DFT results

Compound & System & Functional & Remark & Long-range migration barrier from the deepest site (charge +1) [eV] \\
\hline
H in an interstitial position in amorphous In-Ga-Sn-Zn oxide (In:Ga:Sn:Zn = 2:1:1:2) & mean over samples & HSE06 & a learned potential made the glass; the activation energy is too high, to judge by measurements on In-Ga-Zn oxides & 1.39 \\